First-principles data

compound & space group & case & functional & remark & result \\
\hline
Hf2Zr2MoC5 & R3m & neutral C vacancy (site 4 of 5), 30-atom cell & HSE06 & - & D(E) averaged from about 0.4 eV below to about 0.4 eV above E_F 0.170 states/eV per atom \\
TaNbIn & I4mm & Sn substituting for In, 1 in 9 & PBEsol & - & substitutional energy -0.65 eV \\
Co3Ni2Si5 (110) surface & P4/mmm & 3.9 Å film & r2SCAN & - & mean nearest-neighbor separation 2.347 angstrom; extent of the slab's atomic coordinates along the surface normal 2.153 angstrom; separation of the closest pair of atoms 2.329 angstrom \\
Fe5Ni4 & I4/mmm & Ru substitutional on Fe (Ru_Fe) (next to 4 Fe and 8 Ni), 1 in 15 & MS1 & - & D(E) averaged from about 0.4 eV below to about 0.4 eV above E_F 0.743 states/eV per atom; degree of spin polarisation around E_F -47.15 %; net spin magnetisation per cell 49.82 Bohr magnetons; max. atomic spin moment m_s 2.955 Bohr magnetons \\
Ti2S2SeTe & Pm & - & r2SCAN+D3(BJ) & - & D(E) averaged from about 0.4 eV below to about 0.4 eV above E_F 0.581 states/eV per atom \\
SrCa2P2 & P-3m1 & - & PBEsol & doubtful: it relaxed to a cell whose proportions differ from the given one's by over 8% & shear modulus (VRH average) 23.82 GPa; E_VRH 60.45 GPa; Voigt-Reuss-Hill Poisson ratio ν_VRH 0.269; isotropic aggregate V_P 5.237 km s⁻¹; polycrystalline shear wave velocity 2.945 km s⁻¹; Θ_D (elastic) 322.1 K \\
cubic Laves phase PuPt2 & - & - & r2SCAN & - & D(E) averaged from about 0.4 eV below to about 0.4 eV above E_F 1.574 states/eV per atom; degree of spin polarisation around E_F 71.69 %; max. atomic spin moment m_s 5.272 Bohr magnetons \\
HfFeIrGa (110) surface & F-43m & 4.3 Å film & PET-OMat-S (machine-learned potential) & - & surface energy per unit area 1.68 J m⁻² \\